DFT results

PtC (space group R-3m, rhombohedral) was studied in r²SCAN+rVV10, where its volume equals 12 Å³ per atom.
NaAlSiSe4 (space group I-4, tetragonal) was studied in SCAN, where its hole mass (harmonic mean over directions) equals 1.237 m_e.